DFT results

With rVV10, we obtain for hexagonal IrGe$_{2}$ (P6/mmm, no. 191) a DOS within ~0.2 eV of E$_{F}$ of 0.842 states/eV per atom.